Calculated properties

1. bct indium metal (001), 11.3 Å slab: DFT (LDA) work function 4.24 eV; vs experiment: In (tetragonal, I4/mmm): work function = 4.12 eV
2. ZrPtSi2 in Pmn21, (100) surface, 4.1 Å film: rev-vdW-DF2 work function 4.71 eV
3. Li2AgCd, (100) film, approx. thickness: 11 Å, orientation: {110} (parent cubic basis): DFT (LDA) work function 3.96 eV
4. WC-type molybdenum mononitride (11-20), 5.7 Å slab: PBE+rVV10L work function 4.44 eV; vs experiment: MoN (phase not stated): work function = 5.33 eV (capacitor top electrode material)